Computed values

At the r2SCAN level, AlRh in Pm-3m, #221 (remark: not checked against measurements) shows a bulk ballistic conductance per unit area along [1-21] at room temperature of 0.426 ×10¹⁵ S/m². At the r2SCAN+rVV10 level, the reaction BH3(g) → BH2* + H* (dissociative adsorption) at the two atoms of one dimer (bare Si and bare Si) on clean Si(001)-2×1, strained by −1.5% in its plane (2.29 nm² cell) shows a transition-state interatomic distance of the B–Si bond made in the reaction of 1.97 Å, a transition-state interatomic distance of the H–Si bond made in the reaction of 1.52 Å, a TS bond length of the B–H bond that is cleaved of 1.91 Å and a lower bound on ν_imag at the transition state of 293 cm-1. At the PBE0-D3(BJ)//ωB97X-D3(BJ) level, OH⁻ formation via the gas-phase ion-pair process La(OH) + e → OH⁻ + La⁺ + e (remark: not checked against measurements; an atom's spin-orbit lowering may be too small) shows a thermodynamic energy threshold E_thr at 0 K of 9.13 eV. At the r2SCAN ΔSCF on r2SCAN+rVV10 geometries level, a C atom (in C9H24HfN3; bonded to 3 H and C; 2.9 Å above the adsorbate-free surface's top heavy atom) of the adsorbed product of the step Hf(NEtMe)4 → Hf(NEtMe)3* + NEtMe* on bare α-Al2O3(0001) (coverage 0.73 per nm²) (remark: not checked against measurements; the product may have lower forms) shows a shift in C 1s binding energy from that of C bonded to 3 H and another C in tetrakis(ethylmethylamino)hafnium vapour of -1.17 eV, an initial-state part of the C 1s shift (relative to C bonded to 3 H and C in gaseous Hf(NEtMe)4) of -0.30 eV and a final-state (screening) part of the C 1s shift (relative to C bonded to 3 H and C in gaseous Hf(NEtMe)4) of -0.87 eV. According to HSE06, polar orthorhombic (Pca2_1) ZrO2, La on 6.25% of cation sites, Ce on 3.12% of cation sites, compensating O vacancies on 1.56% of O sites (fully relaxed Zr29La2CeO63 supercell, one special quasi-random structure) (remark: not checked against measurements) has a calculated electronic band gap (counting any defect levels) of 4.07 eV. At the rev-vdW-DF2 level, SiH3Cl on CsCl-structured RuSi(110), mixed Ru/Si termination (remark: some starts fell apart, so it may be short-lived) shows an adsorption-induced change in zero-point energy of -0.02 eV, a net charge of the adsorbed species by Bader analysis of 0.03 e, a Δφ on adsorption at 0.97 nm² per adsorbate of 0.04 eV and a highest unscaled harmonic adsorbate frequency ω_max of 2162 cm-1. According to RPBE-D3//r2SCAN+rVV10, CHF3 adsorbed on amorphous SiO2 with 4.1 Si-CH3 per nm² (coverage 0.69 per nm², intact) (remark: not checked against measurements; one small patch, and a learned potential made the glass) has an adsorption energy E_ads (negative = exothermic) of -0.35 eV. At the CCSD(T) with measured sublimation enthalpies and rev-vdW-DF2's formation energy of the solid level, the reaction TaF5(g) + 13/4 SiH4(g) → TaSi2(s) + 5/4 SiF4(g) + 13/2 H2(g), per TaF5 consumed shows a reaction enthalpy at 298 K of -3.71 eV.